r2SCAN+U gives CrMnO$_6$W (P$\bar{1}$) a formation energy from the elements of -2.14 eV atom⁻¹.
r2SCAN+rVV10 predicts that C$_{14}$H$_{12}$N$_2$NiO$_2$ (P2$_1$/c) has a formation energy from the elements of -0.15 eV atom⁻¹.
DFT (r2SCAN) predicts that AuBaO$_2$ (P6$_3$/mmc) has a formation energy from the elements of -1.51 eV atom⁻¹.
DFT (r2SCAN) gives HPaRhSb (P3m1) a formation energy from the elements of -0.74 eV atom⁻¹.
DFT (r2SCAN) predicts that Ge$_{14}$PSi$_{17}$ (Pm) has a formation energy from the elements of 0.02 eV atom⁻¹.
r2SCAN+rVV10 predicts that FeI$_{12}$La$_6$Na (R$\bar{3}$) has a formation energy from the elements of -1.49 eV atom⁻¹.
DFT (r2SCAN) predicts that BaCu$_2$Sb$_2$ (P4/nmm) has a formation energy from the elements of -0.55 eV atom⁻¹.
DFT (r2SCAN) predicts that AlNTaTi (P$\bar{6}$m2) has a formation energy from the elements of -1.04 eV atom⁻¹.
DFT (r2SCAN) gives La$_3$Mg$_7$Zn$_4$ (C2/m) a formation energy from the elements of -0.21 eV atom⁻¹.
DFT (r2SCAN) gives Al$_2$MnV$_3$ (P4mm) a formation energy from the elements of -0.29 eV atom⁻¹.
DFT (r2SCAN) predicts that Cu$_9$DyMg$_2$ (P6$_3$/mmc) has a formation energy from the elements of -0.18 eV atom⁻¹.
DFT (r2SCAN) predicts that Au$_7$SnSr$_2$ (P$\bar{4}$m2) has a formation energy from the elements of -0.52 eV atom⁻¹.
DFT (r2SCAN) predicts that Zr4AuGeC2 (P-6m2) has a formation energy from the elements of -0.84 eV atom⁻¹.
DFT (r2SCAN) predicts that S$_6$Tl$_3$U$_2$V (C2/m) has a formation energy from the elements of -1.24 eV atom⁻¹.
DFT (r2SCAN) predicts that EuO$_7$ScSi$_2$ (C2) has a formation energy from the elements of -3.30 eV atom⁻¹.
DFT (r2SCAN) predicts that F$_6$IKRb$_2$ (P$\bar{1}$) has a formation energy from the elements of -2.35 eV atom⁻¹.